Within mBEEF, the Sn$_{2}$Rh$_{2}$Ce(100) surface (P4/nmm) (film thickness 4.4 Å) is found to have a net moment of 0.12 μB/atom.